DFT results

We ran HSE06 on Fe_Ge in argutite (GeO₂) (lowest formation energy configuration for each q) (remark: the supercell may bias an open shell's anisotropy; not checked against measurements) and found that its transition level above the valence band top at a hydrostatic volume change of -1.5% (+1/0) is 0.163 eV, its transition level above the valence band top at a hydrostatic volume change of +1.5% (+1/0) is 0.221 eV, its transition level above the valence band top at -2% biaxial strain in the (001) plane (+1/0) is 0.113 eV, its transition level above the valence band top at +2% biaxial strain in the (001) plane (+1/0) is 0.322 eV, its transition level above the valence band top at -1% strain under uniaxial stress along [100] (+1/0) is 0.184 eV and its transition level above the valence band top at +1% strain under uniaxial stress along [100] (+1/0) is 0.212 eV.

We ran HSE06 on the Hᵢ-Se_As associate in zinc-blende GaAs (space group F4̄3m) (lowest formation energy configuration for each q) (remark: the pair may not be bound) and found that its transition level above the valence band top at a hydrostatic volume change of -1.5% (+2/0) is 0.304 eV, its transition level above the valence band top at a hydrostatic volume change of +1.5% (+2/0) is 0.378 eV, its transition level above the valence band top at -2% biaxial strain in the (001) plane in the most favourable orientation (+2/0) is 0.211 eV, its transition level above the valence band top at +2% biaxial strain in the (001) plane in the most favourable orientation (+2/0) is 0.266 eV, its transition level above the valence band top at -1% strain under uniaxial stress along [110] in the most favourable orientation (+2/0) is 0.273 eV and its transition level above the valence band top at +1% strain under uniaxial stress along [110] in the most favourable orientation (+2/0) is 0.327 eV.

We ran HSE06 on the Y_Hf-Sc_Hf associate in HfZrO₄ (space group Pc) (ordered alloy, lowest-energy configuration for each charge state) (remark: the pair may not be bound; its two charges lie on unlike sites or axes; not checked against measurements) and found that its transition level above the valence band top at a hydrostatic volume change of -1.5% (0/-2) is 0.978 eV, its transition level above the valence band top at a hydrostatic volume change of +1.5% (0/-2) is 1.055 eV, its transition level above the valence band top at -2% biaxial strain in the (001) plane (0/-2) is 0.982 eV, its transition level above the valence band top at +2% biaxial strain in the (001) plane (0/-2) is 1.063 eV, its transition level above the valence band top at -1% strain under uniaxial stress along [100] (0/-2) is 1.006 eV and its transition level above the valence band top at +1% strain under uniaxial stress along [100] (0/-2) is 1.024 eV.

We ran HSE06 on Pd_Sn in rutile SnO₂ (lowest formation energy configuration for each q) (remark: the supercell may bias an open shell's anisotropy; a doubtful electronic state; not checked against measurements) and found that its transition level above the valence band top at a hydrostatic volume change of -1.5% (0/-1) is 2.938 eV, its transition level above the valence band top at a hydrostatic volume change of +1.5% (0/-1) is 2.753 eV, its transition level above the valence band top at -2% biaxial strain in the (001) plane (0/-1) is 2.926 eV, its transition level above the valence band top at +2% biaxial strain in the (001) plane (0/-1) is 2.576 eV, its transition level above the valence band top at -1% strain under uniaxial stress along [100] (0/-1) is 2.859 eV and its transition level above the valence band top at +1% strain under uniaxial stress along [100] (0/-1) is 2.836 eV.